| formula | space group | case | functional | result |
|---|---|---|---|---|
| CGe2Si | P3m1, no. 156 | - | r2SCAN meta-GGA | density of electronic states g(E) within roughly 0.2 eV on either side of the Fermi level 0.131 states/eV per atom |
| BCo3Hf | Pm-3m, no. 221 | - | GGA-PBEsol | density of electronic states g(E) within roughly 0.2 eV on either side of the Fermi level 0.299 states/eV per atom; GH 114.7 GPa; E_Hill 296.4 GPa; C11 465.5 GPa; C12 124.2 GPa; C44 87.45 GPa |
| Pt2ZnGa2 | P-3m1 | - | HSE12s | density of electronic states g(E) within roughly 0.2 eV on either side of the Fermi level 0.232 states/eV per atom |
| HfNZr2 | Immm, no. 71 | keeping the Zr2TiN lattice | HSE06 hybrid DFT | density of electronic states g(E) within roughly 0.2 eV on either side of the Fermi level 0.375 states/eV per atom; mean magnitude of the group velocity on the Fermi surface 4.970 10⁵ m/s |
| BIn2PSb2 | I-4m2, no. 119 | - | r2SCAN meta-GGA | density of electronic states g(E) within roughly 0.2 eV on either side of the Fermi level 0.046 states/eV per atom |
| LiTi | P4/nmm, no. 129 | - | HSE06 hybrid DFT | density of electronic states g(E) within roughly 0.2 eV on either side of the Fermi level 0.714 states/eV per atom; mean magnitude of the group velocity on the Fermi surface 3.365 10⁵ m/s |
| CoPt2NiAl4 | Cmmm | - | GGA-PBEsol | density of electronic states g(E) within roughly 0.2 eV on either side of the Fermi level 0.482 states/eV per atom; GH 55.59 GPa; E_Hill 152.1 GPa; Poisson's ratio νH in the Hill approximation 0.368; aggregate compressional wave velocity VP 5.183 km/s; shear sound speed (polycrystalline) 2.368 km/s |
| L12 Pt3Sn | Pm-3m | +1% biaxial strain in the (111) plane, other dimensions held | HISS+SOC | density of electronic states g(E) within roughly 0.2 eV on either side of the Fermi level 0.261 states/eV per atom; mean magnitude of the group velocity on the Fermi surface 2.830 10⁵ m/s; E(ε) − E(0) 5.057 meV/atom; average of the two in-plane principal stresses (tension taken as positive) 4.933 GPa |
| HfTiAg4Al2 | P-6m2 | - | BLYP | density of electronic states g(E) within roughly 0.2 eV on either side of the Fermi level 0.529 states/eV per atom |
| Au2CaGa3 | P6/mmm, no. 191 | - | HSE06 hybrid DFT | density of electronic states g(E) within roughly 0.2 eV on either side of the Fermi level 0.260 states/eV per atom |
| CuNiSb2Sr2 | P-6m2, no. 187 | biaxial ε∥ = +1.2%, (0001) plane | GGA-PBEsol | density of electronic states g(E) within roughly 0.2 eV on either side of the Fermi level 0.640 states/eV per atom; E(ε) − E(0) 3.569 meV/atom; average of the two in-plane principal stresses (tension taken as positive) 1.808 GPa |
| SeSnTe3Zn3 | P4/mmm, no. 123 | - | GGA-PBEsol | density of electronic states g(E) within roughly 0.2 eV on either side of the Fermi level 0.234 states/eV per atom; GH 27.71 GPa; E_Hill 71.59 GPa; C11 89.70 GPa; C12 49.94 GPa; C13 33.11 GPa |